crystal & system & method & remark & result \\
\hline
gaseous GaMe2(SiH3) & name: dimethyl(silyl)gallium & ωB97X-D3(BJ) & - & zero-point energy 2.605 eV \\
the gas-phase ion-pair formation e⁻ + GaCl2 → GaCl⁺ + Cl⁻ + e⁻ & - & ωB97M-V//ωB97X-D3(BJ) & not checked against measurements & thermochemical threshold energy at 0 K 8.31 eV \\
the reaction CH2CHCHCH2* → CH2CHCHCH* + H* on Ru(0001) & - & r2SCAN+rVV10//rev-vdW-DF2 & the same calculation in rev-vdW-DF2 missed its lab check & activation barrier from the adsorbed reactant 0.34 eV; energy of the transition state relative to the gas-phase reactant -2.56 eV \\
Si(001)-(2×1) with SB steps having rebonded edges and Cl passivation away from the reaction site & reaction Br* + H* → HBr(g) (recombinative desorption) at two neighbouring rebonded atoms at a step's foot (Si-Br and Si-H), surface cell area 4.73 nm² & HSE06-D3(BJ)//r2SCAN+rVV10 with a ωB97M-V cluster correction & not checked against measurements & reaction energy (to the adsorbed products, before desorption) 2.89 eV \\
hydroxylated m-HfO2(001) with 7.6 bridging OH/nm² & band of the O-H stretch of hydrogen-bonded OH bonded to two Hf (the higher in wavenumber of 2 such; one mode per cell) at the reacting site after the step O-H* + SiMe3(NMe2) → O-SiMe3* + HNMe2, 1.1 nm² supercell & r2SCAN+rVV10 & such values missed their lab check in r2SCAN+rVV10; the product may have lower forms; rough for a hydrogen-bonded group & anharmonic wavenumber (Morse estimate) 3086 cm-1 \\
amorphous In-Ga-Zn oxide (In:Ga:Zn = 2:1:3) & In atom (with a share of the trapped electrons; neighbours O at 2.08, 2.21, 2.26, 2.28 and 2.37 Å; nearest metal Ga at 2.80 Å; 1.86 Å from the defect) at an O vacancy (charge 0; the missing O was bonded to 1 In, 1 Ga and 2 Zn; nearest metals Ga at 1.7 Å, In at 1.9 Å, Zn at 2.0 Å, Zn at 2.6 Å and Ga at 2.8 Å) & LAK ΔSCF on r2SCAN geometries & not checked against measurements; a learned potential made the glass; it may ionize in a larger cell & core-level In 3d binding-energy shift (relative to its element's mean in the defect-free film) -0.70 eV \\
OH-terminated α-cristobalite SiO2(101) bearing 4.9 single Si–OH groups per square nanometer & O atom (in C9H17N2O3Zr; bonded to H and O; accepting an H bond from O, donating an H bond to O) of the adsorbed product of the step O-Zr(C5H5)(NMe2)2* + O3 → O-Zr(C5H5)(NMe2)(NMeCH2-OOOH)* (earlier: ZrCp(NMe2)3 binds at O-H and loses NMe2 as HNMe2), at a coverage of 0.61/nm² & r2SCAN on r2SCAN+rVV10 geometries & the product may have lower forms & Bader charge of O (ground state) -0.61 e \\
amorphous 3:1:2 indium-gallium-zinc oxide & In atom (bonded to 4 O at 2.04 to 2.14 Å), pristine, quenched model 5 & r2SCAN with semicore states & such values missed their lab check, which had only other elements; a learned potential made the glass; the sign means little, as η is near 1 & quadrupole coupling C_Q of ¹¹⁵In -325 MHz \\
bare α-Al2O3(0001) & ordered monolayer of the amine C10H6F17N (R-NH2 → RNH2*, R = 1H,1H,2H,2H-perfluorodecyl), 2.56 molecules per nm², 1 per cell & rev-vdW-DF2 & this kind of calculation missed its lab check & monolayer thickness (from the uncoated surface's top atom to the molecules', not counting H) 10.4 Å \\
gaseous GaCl(Me-amd) & name: chloro(N,N'-dimethylacetamidinato)gallium & ωB97M-V//ωB97X-D3(BJ) & not checked against measurements & adiabatic ionization energy 6.02 eV \\
amorphous In-Ga-Zn oxide (In:Ga:Zn = 5:1:3) & Zn atom (bonded to 4 O; to 5 O without the defect; 2.26 Å from the defect) at an O vacancy holding two H (charge +2; as one H on metal and a hydroxyl; the missing O was bonded to 2 In and 1 Zn; nearest metals In at 2.0 Å, In at 2.1 Å, Zn at 2.3 Å, In at 3.2 Å and Zn at 3.3 Å) & LAK on r2SCAN geometries & such values missed their lab check; a learned potential made the glass & quadrupole coupling C_Q of ⁶⁷Zn -27.6 MHz \\
the gas-phase dissociative ionization e⁻ + FeCl2(CO) → FeCl2⁺ + CO + 2 e⁻ & - & CCSD(T)//ωB97X-D3(BJ) & not checked against measurements & thermochemical threshold energy at 0 K 10.62 eV \\
half-monolayer (2×1) phase of O in triply coordinated sites on Mo(110) & surface O atom (bonded to 3 Mo, and to Al of the adsorbate; 0.1 Å above the adsorbate-free surface's top heavy atom) beside intact adsorbed AlMe2(OiPr), at a coverage of 0.89/nm² & RPBE ΔSCF on r2SCAN+rVV10 geometries & its lab check passed, but had no case like this; at best metastable, as a reacted form is lower & core-level O 1s binding energy (from the Fermi level, calibrated to one measured line) 530.90 eV \\
amorphous InGaZnO4 of low density (5.53 g/cm³) & O atom (bonded to 1 In and 2 Ga; 2.94 Å from the defect) at an O vacancy holding two H (charge +2; as one H on metal and a hydroxyl; the missing O was bonded to 2 In and 2 Zn; nearest metals In at 1.9 Å, In at 2.1 Å, Zn at 2.4 Å, Zn at 3.1 Å and Ga at 3.6 Å) & DFT (r2SCAN) & such values missed their lab check; a learned potential made the glass & quadrupole coupling C_Q of ¹⁷O 5.91 MHz; field-gradient asymmetry η 0.29 \\
hydroxylated anatase TiO2(001), with 4.7 terminal OH per nm² & reaction O-TiCl3* + H2O → O-TiCl2(OH)* + HCl (co-reactant's ligand exchange; following O-H* + TiCl4 → O-TiCl3* + HCl; the grafted Ti is bonded to one O and one OH of the surface), 1.28 nm² cell & r2SCAN+rVV10 & not checked against measurements; other bonds change too & reaction energy (from the separated reactants to the separated products) -0.19 eV \\
gas-phase reaction Bi(SiMe3)Cl2 → BiCl2 + SiMe3 & - & a collision-limit estimate on CCSD(T)//PBE0-D3(BJ) & not checked against measurements & log10 of an upper bound on the high-pressure rate constant in s⁻¹ (200 °C) -6.2; log10 of an upper bound on the high-pressure rate constant in s⁻¹ (300 °C) -1.8; log10 of an upper bound on the high-pressure rate constant in s⁻¹ (400 °C) 1.3 \\
gas-phase DI channel e⁻ + InF(OH)2 → 2e⁻ + In(OH)2⁺ + F & - & B2GP-PLYP-D3(BJ)//ωB97X-D3(BJ) & not checked against measurements & thermochemical threshold energy at 0 K 12.25 eV \\
surface reaction cyclo[C(CH2CH3)CH2CH2CH2CH](ads) → cyclo[C(CH2CH3)CH2CH2CHCH](ads) + H(ads) on Rh(111) & - & harmonic transition-state theory on RPBE//rev-vdW-DF2 & - & log10 of the backward rate constant in s⁻¹ (300 °C, per site at unit coverages) 7.0; log10 of the reaction probability per collision from the gas (300 °C) -11.3 \\
gas-phase reaction cyclo[C(CH3)CH2CH2CH2CH] → cyclo[C(CH3)CH2CH2CHCH] + H & - & optB88-vdW//PBE0-D3(BJ) & not checked against measurements & reaction enthalpy at 298 K 335.7 kJ/mol \\
amorphous Ga2O3 & Ga atom (neighbours O at 1.91, 1.98, 2.01, 2.03 and 2.29 Å; nearest metal Ga at 2.81 Å; 1.71 Å from the defect) with the most spin in its sphere at an O vacancy (charge +1; the missing O was bonded to 3 Ga; nearest metals Ga at 1.7 Å, Ga at 2.0 Å, Ga at 2.8 Å, Ga at 3.1 Å and Ga at 3.4 Å) & HSE06 on r2SCAN geometries & not checked against measurements; a learned potential made the glass; it may ionize in a larger cell; this method's Ga and In couplings were 30 to 70% too small in two measured radicals; the isotropic part lacks core polarization; this form is never the stable one in HSE06 & isotropic ⁶⁹Ga hyperfine coupling 1797 MHz; principal ⁶⁹Ga hyperfine value (smallest in size) 1760 MHz; principal ⁶⁹Ga hyperfine value (middle in size) 1761 MHz; principal ⁶⁹Ga hyperfine value (largest in size) 1869 MHz \\
Ti at the coincidence interface of Cu(111) with N-terminated TiN(111) & one solute atom per 0.66 nm², matched at 4:3 surface cells, rotated by 30°, TiN strained by -2.4% and -2.4% & DFT (r2SCAN) & not checked against measurements; an idealized interface, with no sites tried inside the TiN; the two sides sheared, so it depends on the coverage & free-surface segregation energy from a substitutional site in bulk Cu (negative if bound) (solute on the Cu fracture surface) -0.02 eV \\
an isolated pair of neutral As and Ba atoms & lowest electronic state found, spin-unrestricted & scalar-relativistic Hartree-Fock & unlike r2SCAN's & net number of unpaired spins (0.7 Å apart) 3 \\
gaseous Co(OAc)⁺ & quartet, cation of: (acetato)cobalt & ωB97X-D3(BJ) & - & zero-point energy 1.402 eV; lowest harmonic wavenumber 58 cm-1; highest harmonic wavenumber 3206 cm-1 \\
amorphous ternary oxide containing gallium and zinc in a mole ratio of 1 to 5 & Zn atom (neighbours O at 1.83, 1.91 and 1.96 Å; nearest metal Zn at 2.94 Å; 2.34 Å from the defect) at an O vacancy (charge +1; the missing O was bonded to 5 Zn; nearest metals Zn at 2.2 Å, Zn at 2.2 Å, Zn at 2.3 Å, Zn at 2.4 Å and Zn at 2.7 Å) & LAK on r2SCAN geometries & not checked against measurements; a learned potential made the glass; it may ionize in a larger cell; the isotropic part lacks core polarization; this form is never the stable one in HSE06 & isotropic ⁶⁷Zn hyperfine coupling 5.5 MHz; principal ⁶⁷Zn hyperfine value (smallest in size) 2.3 MHz; principal ⁶⁷Zn hyperfine value (middle in size) 4.5 MHz; principal ⁶⁷Zn hyperfine value (largest in size) 9.6 MHz \\
amorphous Si3N4 surface with 4.3 F/nm² and 4.3 NH/nm² & etch step (*N)SiF3 + H(g) → *NH + SiF3(g) (H• breaking the last Si-N back bond, from the N side; once the site has reacted with 2 HF), at a site with one Si that starts bonded to F at 1.57, F at 1.58, F at 1.58 and N at 1.67 Å, whose 1.67 Å bond breaks, 1.16 nm² cell & r2SCAN+rVV10 & its edge-sharing tetrahedra may be unusually reactive; one patch of a glass that a learned potential made; one site of one small amorphous model; the surface is metastable, as it has a lower form & highest occupied level of the slab (after the step, with any gaseous product gone, relative to vacuum) -5.72 eV; lowest unoccupied level of the slab (after the step, with any gaseous product gone, relative to vacuum) -1.52 eV; change in the cell's outward dipole (after the step, with any gaseous product gone, from the surface before the step) 0.30 e Å \\
the gas-phase dissociation AsHF → AsH + F & - & ωB97M-V//ωB97X-D3(BJ) & not checked against measurements & bond dissociation energy at 0 K 4.24 eV \\
Cu3Au-type HfIr3 & - & r2SCAN + SOC & not checked against measurements & Fermi surface area summed over both spins 34.0 Å⁻²; mean Fermi velocity 5.39 ×10⁵ m/s; density of states at the Fermi level 0.686 states/(eV atom) \\
slab model of the orthorhombic Pca21 Hf0.5Zr0.5O2 (100) surface (free-standing, 8 cation layers) & polarization along the c axis, alternating Hf/Zr layers, bare surfaces & r2SCAN+rVV10 & not checked against measurements; the k-mesh can miss a band edge & ionisation energy (polarization's positive face) 7.29 eV; ionisation energy (polarization's negative face) 7.59 eV; electron affinity (polarization's positive face) 3.50 eV; electron affinity (polarization's negative face) 3.80 eV; calculated band gap (counting any surface states) 3.79 eV \\
cleavage of the Ge–O bond by aqueous F⁻ in the Ge(OH)3-OGeH3 cluster model of GeO2 & microsolvated by 3 extra waters, 1 mol/L etchant, associative route, not the most favorable path found & r2SCAN-D4/SMD//B3LYP-D4 & this method missed its lab check & Gibbs energy barrier at 25 °C (largest rise from the reactants or any minimum reached first) 56.9 kJ/mol \\
Be-substituted wurtzite ZnO (4.17% cation-site substitution) & zero stress, one Zn46Be2O48 special quasirandom structure (SQS) & DFT (PBEsol) & not checked against measurements & lattice constant a 3.205 Å; lattice constant c 5.178 Å \\
post-reaction complex of the ligand exchange NbF5 + TiCl4 → NbClF4 + TiCl3F in the gas phase & 2S+1 = 1 & r2SCAN-D4//ωB97X-D3(BJ) & not checked against measurements & enthalpy at 298 K relative to the separated reactants -44.1 kJ/mol \\
interstitial oxygen in amorphous indium gallium oxide (In:Ga = 1:1) & at a site where it rests at charge 0 as a peroxide ion, with O bonded to In at 2.17 Å, In at 2.19 Å, and O bonded to Ga at 1.96 Å, Ga at 2.20 Å, In at 2.29 Å, Fermi level at the conduction band minimum, against ½O2 & HSE06 (relaxed in HSE06) & a learned potential made the glass; not checked against measurements, and a related check on crystals missed; one site in one model & formation energy (charge 0) 1.07 eV; formation energy (charge -1) 0.60 eV; formation energy (charge -2) -0.95 eV \\